gas-phase dissociation SiF3(hfac) → SiF2(hfac) + F, hfac: hexafluoroacetylacetonato by B2GP-PLYP-D3(BJ)//ωB97X-D3(BJ) (remark: not checked against measurements) => bond dissociation energy at 0 K 4.50 eV
amorphous SiO$_2$ with a methylated surface, used as a model of SiOCH, having 2.8 Si-CH$_3$ and 1.4 OH per square nanometer, tricarbonyl(trimethylenemethane)ruthenium adsorbed on a full inhibitor layer of pivalic acid (bound by tBuCOOH + OH* → C5H9O2* + H2O; 0.7 per nm²), in-plane cell area 1.45 nm², pressure of the gas 10 Pa by transition-state theory on optB88-vdW//r2SCAN+rVV10 (remark: not checked against measurements; one patch of a glass that a learned potential made; the slab may have a lower form; with estimated vibrations) => log10 of the equilibrium fractional coverage by the intact molecule, ignoring reactions (250 °C) -7.2
La-doped layered hexagonal Al$_{0.67}$Sc$_{0.33}$N (16.7% of cation sites, layers held flat), in-plane cell vectors of the wurtzite phase's (0001) plane scaled by +2% biaxial strain, one special quasi-random Al$_{24}$Sc$_{16}$La$_8$N$_{48}$ cell by PBEsol (remark: not checked against measurements) => lattice constant a 3.488 Å, lattice constant c 4.661 Å
amorphous Al2O3 with 7.2 OH per nm², reaction CF3COOH → O2CCF3* + H*, 1.11 nm² cell, gas at 10 Pa by transition-state theory on HSE06-D3(BJ)//r2SCAN+rVV10 (remark: r2SCAN+rVV10 missed its lab check on sticking probabilities; one patch of a glass that a learned potential made; other bonds change too; the slab has a lower form; with estimated vibrations) => log10 of the rate constant of the reaction from the adsorbed state in s⁻¹ (250 °C) 11.7
near-interfacial V_O in an amorphous Al$_2$O$_3$/In$_3$GaZn$_2$O$_8$ bilayer, both layers amorphous, 5.4 Å deep in a-In$_3$GaZn$_2$O$_8$ from interface 1, bonded to 3 In and 1 Zn, for E$_F$ at the valence band edge of a-In$_3$GaZn$_2$O$_8$ and O$_2$ molecules as the reservoir by HSE06 (remark: one site in one model; a nearby site is lower; a lower state of another sort isn't counted; a lower structure may be missing; not checked against measurements) => formation energy (charge +2) -1.31 eV
bare Co(0001), surface Co atom (bonded to 9 Co, and to Cl and Mo of the adsorbate; 0.1 Å above the adsorbate-free surface's top heavy atom; one of 4 alike) beside intact adsorbed MoCl5, coverage 1.19 per nm² by PBEsol ΔSCF on r2SCAN+rVV10 geometries (remark: its lab check passed, but had no case like this; its calibration, in a metal, may not carry over; at best metastable, as a reacted form is lower; about the mean of a spin-split line) => core-level Co 2p3/2 binding energy (from the Fermi level, calibrated to one measured line) 778.18 eV
MgO (Fm-3m), F on O's site next to a vacancy of Mg, in its lowest form at each charge by HSEsol (remark: the supercell may bias an open shell's anisotropy; not checked against measurements) => slope of the formation energy with tensile biaxial strain in the (001) plane (charge 0, minimum over orientations) -68 meV/%, slope of the formation energy with tensile biaxial strain in the (001) plane (charge 0, maximum over orientations) -2 meV/%, slope of the formation energy with tensile strain under uniaxial stress along [110] (charge 0, minimum over orientations) -31 meV/%, slope of the formation energy with tensile strain under uniaxial stress along [110] (charge 0, maximum over orientations) -1 meV/%
isolated neutral Br–Cs atom pair, lowest-energy electronic state found by scalar-relativistic r2SCAN => highest occupied orbital energy (2.2 Å apart) -4.19 eV, highest occupied orbital energy (2.4 Å apart) -4.75 eV, highest occupied orbital energy (2.6 Å apart) -5.02 eV